Computed values

We ran r²SCAN on Mg$_4$CuZn$_2$ (space group R$\bar{3}$m) and found that its Im ε$_{inter}$ at ħω = 0.5 eV is 83, its Im ε$_{inter}$ at ħω = 0.75 eV is 49, its Im ε$_{inter}$ at ħω = 1 eV is 20, its Im ε$_{inter}$ at ħω = 1.25 eV is 19, its Im ε$_{inter}$ at ħω = 1.5 eV is 27 and its Im ε$_{inter}$ at ħω = 2 eV is 28. When Sn-119 Moessbauer spectrometry of ScAg$_4$Sn (space group P6/mmm) is calculated with r²SCAN, the isomer shift at Sn nuclei (CaSnO$_3$ or SnO$_2$ standard) is 2.02 mm/s, the electric quadrupole splitting at the tin nucleus is 2.49 mm/s, the tin electric field gradient (V$_{zz}$) is -30.1 ×10²¹ V/m² and the Sn-site field-gradient asymmetry parameter is 0.00. We ran r²SCAN+U on monoclinic CdIn₂UCl₈ (space group P2/m) and found that its magnetization is 0.060 T. We ran r²SCAN on La3Rh2Cu4 (space group C2/m) and found that its orbital-resolved DOS at E$_F$ for La 5d (eV⁻¹ per La atom) is 0.61, its orbital-resolved DOS at E$_F$ for La 4f (eV⁻¹ per La atom) is 0.049, its orbital-resolved DOS at E$_F$ for Rh 4d (eV⁻¹ per Rh atom) is 0.35 and its orbital-resolved DOS at E$_F$ for Cu 3d (eV⁻¹ per Cu atom) is 0.095. When aluminum phosphide (space group P4$_2$/mnm) is calculated with r²SCAN, the energy above the convex hull is 72 meV/atom, the atomisation energy per atom is 4.16 eV/atom and the density is 2.24 g/cm3. When AlP (F-43m) is measured, the cohesive energy is 193 kcal/mol (four-coordinate structure). When AlP (cubic, F-43m) is measured, the density is 2.4 g/cm³ (300 K). We ran r²SCAN on HgRh(SO$_4$)$_2$ (space group P$\bar{1}$) and found that its m$_e$* at 17° from the (100) plane normal is 3.3 m₀, its effective electron mass at 12° to the [011] direction is 3.4 m₀ and its effective mass of electrons (22° from the normal to the a–c plane) is 9.3 m₀. We ran r²SCAN on Zn$_5$Ga$_2$Al$_2$ (space group Imma) and found that its unscreened Drude plasma frequency ħω_p is 7.02 eV, its minimum unscreened plasma energy over polarizations is 6.59 eV, its lowest plasmon energy is 13.48 eV, its localised surface plasmon Q factor (−ε$_1$/ε$_2$) for 633 nm light is 1.3, its solar absorptance α$_s$ (opaque) is 15 % and its daylight transmission at 10 nm thickness is 8 %. We ran r²SCAN on La$_5$Ga$_2$Sb (space group I4/mcm) and found that its Ga–Ga nearest-neighbor distance is 3.04 angstrom, its nearest-neighbour bond length d(La–Ga) is 3.19 angstrom and its nearest-neighbour bond length d(La–Sb) is 3.45 angstrom. We ran r²SCAN+rVV10 on C10H8CuN2O6PV (space group P-1) and found that its avg. Bader vol. (N) is 12.4 Å^3, its avg. Bader vol. (H) is 5.9 Å^3, its avg. Bader vol. (Cu) is 10.6 Å^3, its avg. Bader vol. (V) is 7.8 Å^3, its avg. Bader vol. (C) is 10.3 Å^3 and its avg. Bader vol. (P) is 2.8 Å^3. We ran HSE on Pd$_2$IrSe$_2$ (space group Ibam) and found that its calculated E$_g$ (with SOC) is 0.00 eV. We ran r²SCAN+rVV10 on Ac$_2$MgN$_2$Br$_2$ (space group I4/mmm) and found that its basal-plane hole effective mass is 0.67 m₀. We ran r²SCAN on Gd$_3$ScO$_6$ (space group R$\bar{3}$) and found that its occupation n_2p per O atom is 4.9 and its O 2p-band center vs. VBM (occupied states) is -1.52 eV. When Mg$_3$Rh$_2$Ag (space group P4/mmm) is calculated with r²SCAN, the avg. Bader vol. (Mg) is 5.4 Å^3, the avg. Bader vol. (Rh) is 26.0 Å^3 and the avg. Bader vol. (Ag) is 25.9 Å^3. We ran r²SCAN shifted to the HSE06 gap on Ca$_3$MoN$_4$ (space group Pnma) and found that its static index of refraction (electronic only) is 2.46, its electronic dielectric constant is 6.06, its index of refraction at 589 nm is 2.60, its long-wavelength birefringence is 0.041, its 589 nm birefringence is 0.053 and its Abbe coefficient is 13. When Ba$_2$PtAuAs$_2$ (space group P$\bar{6}$m2) is calculated with r²SCAN+rVV10, the Im ε$_{inter}$ at ħω = 3 eV is 5.9 and the Im ε$_{inter}$ at ħω = 5 eV is 7.2. We ran r²SCAN on NaTlCa$_2$F$_8$ (space group Pmmm) and found that its calculated E$_{gap}$ is 2.95 eV. When La$_3$PdGa$_3$ (space group C2/m) is calculated with r²SCAN, the palladium electric field gradient (V$_{zz}$) is 14.8 ×10²¹ V/m², the Pd-site field-gradient asymmetry parameter is 0.03, the abs(C$_Q$) for Pd is 236 MHz and the highest NQR transition frequency for Pd is 70.8 MHz. When NaVBr$_4$ (space group P$\bar{1}$) is calculated with r²SCAN+U+rVV10, the effective mass of electrons is 7.70 m₀. We ran r²SCAN with spin–orbit coupling on FePd9Sn2 (space group P4/mmm) and found that its orbital magnetic moment of iron with spins along c is 0.050 Bohr magnetons and its Fe orbital moment for magnetization along the a axis is 0.050 Bohr magnetons. When TiNi2Rh (space group P4/mmm) is calculated with r²SCAN, the magnetic moment at the Ti site is -0.16 Bohr magnetons, the magnetic moment at the Ni site is 0.42 Bohr magnetons and the magnetic moment at the Rh site is 0.19 Bohr magnetons. When LaWB4 (space group Pbam) is calculated with r²SCAN, the average La Bader charge is 1.56 e, the average W Bader charge is 0.83 e and the average B Bader charge is -0.60 e. When ScCuGe (space group Pnma) is calculated with r²SCAN, the orbital-resolved DOS at E$_F$ for Sc 3d (eV⁻¹ per Sc atom) is 0.40, the orbital-resolved DOS at E$_F$ for Cu 3d (eV⁻¹ per Cu atom) is 0.048, the orbital-resolved DOS at E$_F$ for Ge 4s (eV⁻¹ per Ge atom) is 0.004 and the orbital-resolved DOS at E$_F$ for Ge 4p (eV⁻¹ per Ge atom) is 0.077. When Mn$_2$TiTe$_4$ (space group C2/m) is calculated with r²SCAN, the avg. Bader vol. (Mn) is 13.6 Å^3, the avg. Bader vol. (Ti) is 11.8 Å^3 and the avg. Bader vol. (Te) is 35.9 Å^3. We ran r²SCAN+U shifted to the HSE06 gap on Na$_3$Ni$_2$SnO$_6$ (space group P$\bar{1}$) and found that its calculated absorption edge offset above E$_g$ is 0.06 eV, its direct absorption edge (α = 10 μm⁻¹) is 2.16 eV, its direct absorption coefficient at 589 nm is 0.00 per μm and its photovoltaic efficiency limit of a 0.5 μm film from direct optical transitions is 18.5 %.